Simulation summary

HSE06+SOC gives InAs0.8125Sb0.1875/In0.4375Al0.5625As0.5Sb0.5 on GaSb(001) an electron barrier from the first layer into the second of 0.905 eV, a hole barrier from the first layer into the second of 0.101 eV, a computed first layer's gap of 0.111 eV and a computed second layer's gap of 1.117 eV.

r²SCAN+rVV10 predicts that HfSi2(021)/Cr2AlC(0001) has a work of separation of 4.46 J/m², a shortest distance across of 2.24 Å and a contact potential of 0.20 eV.

r²SCAN+rVV10 predicts that P4/mmm TiAlN2(001) [rock salt (100)] on Pm-3m TaIr3(100) has a work of separation of 3.96 J/m², a shortest distance across of 2.38 Å and a contact potential of -3.42 eV.

r²SCAN+rVV10 predicts that TaAs2(100)/SrUO4(01-12) has a shortest distance across of 1.87 Å and an interface dipole of 0.76 eV.

r²SCAN+rVV10 predicts that F-43m TiNiSn(110) on P4mm BaTiO3(110) has a work of separation of 2.18 J/m², a shortest distance across of 1.83 Å and an interface dipole of 1.12 eV.

r²SCAN+rVV10 gives As(0001)/MgAl2Se4(0001) (remark: this method failed a lab check: work of separation) a work of separation of 0.28 J/m².

r²SCAN+rVV10 with HSE06 band edges gives P63/mmc CuS(0001) on R-3m RbNdO2(0001) (remark: this method failed a lab check: a barrier's change between two metals on one substrate; 4f levels left out) an electron barrier of 4.07 eV and a hole barrier of 0.72 eV.

HSE06+SOC gives the Si–Si1−xGex (x = 0.3125) heterointerface, coherently strained to (110)-oriented Si0.25Ge0.75 an electron barrier from the first layer into the second of 0.179 eV, a hole barrier from the first layer into the second of -0.161 eV, a computed first layer's gap of 0.909 eV and a computed second layer's gap of 0.927 eV.

r²SCAN+rVV10 gives the BeTe(110)/AlAs(110) heterojunction (remark: this method missed its lab check) a conduction offset (film less substrate) of 0.67 eV.

r²SCAN predicts that Y deposited on diamond(111) has an interface energy of 1.86 J/m².

r²SCAN predicts that YTe deposited on diamond(100) has an interface energy of 3.72 J/m².

r²SCAN predicts that Sc2Sb on ZnO(000-1) has an interface energy of -5.16 J/m².